Ga_Si near the Si3N4/Al0.25Ga0.75N polar-face interfaces, 1.9 Å into the amorphous Si3N4 from interface 1, the metal face, (0001), of Al0.25Ga0.75N against Si3N4, at a site bonded to 4 N, Fermi level at the VBM of Al0.25Ga0.75N, against α-Ga and Si
functional: HISS
remark: one site in one model; the defect moves or rebonds away from this site; a hybrid's energy for a metal is a doubtful reference; not checked against measurements
defect formation energy E_f for q = 0: 3.97 eV
defect formation energy E_f for q = -1: 5.35 eV

oxygen adatom on (CH3)3CN-precovered molybdenum (321) (3.0 × 10¹⁴ (CH3)3CN per cm²), slab cell with a surface area of 1.67 nm²
functional: RPBE//rev-vdW-DF2
remark: the same calculation in rev-vdW-DF2 missed its lab check on clean surfaces; the layer has a lower arrangement that the search missed; the search may have missed a lower arrangement of the layer; the clean surface's cell may differ in width
adsorption energy relative to that on the clean surface (positive = destabilized): 0.15 eV

zinc-blende GaAs (F-43m), Sn on Ga's site next to a vacancy of As, charge +1, spin 1/2, about Cs symmetry
functional: DD-PBE0 on HSE06 geometries
remark: this charge is never the stable one
total arsenic spin population: 0.37 electrons
total gallium spin population: 0.54 electrons
total tin spin population: 0.09 electrons

Ir (iridium) (Fm-3m), Si solute atom at the (111) surface, Si substituting for a surface-layer Ir atom at the foot of the close-packed B-type step (triangular microfacet) on unreconstructed vicinal (332), terrace width 12.5 Å, one Si per 8.1 Å of step
functional: PBEsol
remark: the guest largely left this site as it relaxed; converged only to about 0.04 eV
change in work function (Φ − Φ_clean): -0.03 eV

amorphous oxide with a metal composition of In:Ga:Zn = 2:1:2, In atom (with a share of the trapped electrons; neighbours O at 2.11, 2.18 and 2.25 Å; nearest metal In at 2.89 Å; 4.06 Å from the defect) at interstitial H (charge -1; as a hydroxyl; nearest metals Zn at 2.4 Å, In at 2.5 Å, Zn at 2.7 Å, In at 2.9 Å and In at 3.0 Å)
functional: r²SCAN
remark: not checked against measurements; a learned potential made the glass; it may ionize in a larger cell; metals trap two of the electrons, and in HSE06 such forms are almost never as stable as charge +1; without the cell's charged background, about 0.2 eV higher per unit of positive charge; with the core hole its sign may differ
initial-state In 1s core-level shift (CLS) from the mean In binding energy in the defect-free film: 0.07 eV
In 1s BE shift (initial state only, same atom, defective minus pristine): -0.24 eV

monoclinic zirconia (P2_1/c), nearest-neighbor Nb_Zr–H_i pair, charge +1, C1 symmetry, atom: the defect's H, with 1 O and 1 Nb as neighbours
functional: r²SCAN
O-H-Nb angle: 66 degrees
H...O separation to the closest acceptor toward which the O-H bond is directed: 1.95 angstrom
O···O distance to the nearest acceptor that the O–H bond points toward: 2.59 angstrom
O-H···O angle to the nearest acceptor that the O-H bond points toward: 121 degrees

(100) surface of Si0.5Ge0.5, reconstructed p(2×2) with buckled dimers and initially bare, after adsorbing 9.8 Br per square nanometre, removal of one surface atom as GeBr(g), 1.23 nm² slab cell
functional: rev-vdW-DF2//r2SCAN+rVV10
remark: not checked against measurements; a rebuilt layer, which a real surface needn't reach; an upper bound; one random arrangement of the alloy
E_rem, lowest value among the sites found, any ligands sourced from the surface: 4.05 eV

aqueous equilibrium [Sr(C2H6O7P2)(H2O)5] + 2 H2O ⇌ [Sr(C2H5O7P2)(H2O)7]⁻ + H⁺, ligand, in any protonation state: 1-hydroxyethane-1,1-diphosphonate
functional: LC-ωPBE-D3(BJ)/SMD//B3LYP-D4 with no outer waters and a literature proton hydration energy
remark: the same calculation in ωB97M-V/SMD missed its lab check; the method's mean absolute error on like measurements is 4.1 log units
pK_a at 25 °C: 13.6